{"compound": "trigonal YGa3Al2(10-10) surface", "space_group": "P-3m1", "system": "7.8-Å-thick slab", "method": "HSE06", "calculated Eg [eV]": 0.00}
{"compound": "Ti2ZnGe3", "system": "slab cut parallel to the (110) plane, ca. 8 Å thick, in the ordered crystal's own setting, outermost Ti sites occupied by Hf", "method": "HSE06", "electronic DOS in a window of about ±0.2 eV centered on the Fermi energy [states/eV per atom]": 0.313}